DFT results

We ran transition-state theory on r²SCAN+rVV10 on the reaction TaCl5 → TaCl4* + Cl* at a full inhibitor layer of aniline (bound by aniline → C6H6N* + ½ H2; 2.7 per nm²), less one molecule per cell, on bare W(110) (1.48 nm² cell, gas at 10 Pa) (remark: not checked against measurements; the product can fall back, so it assumes a further step that takes 1 s; with estimated vibrations) and found that its base-10 logarithm of the per-site net rate in s⁻¹ at 250 °C, assuming no competing reactions is -4.0, its base-10 logarithm of the per-site net rate in s⁻¹ at 400 °C, assuming no competing reactions is -3.1 and its base-10 logarithm of the per-site net rate in s⁻¹ at 550 °C, assuming no competing reactions is -2.5.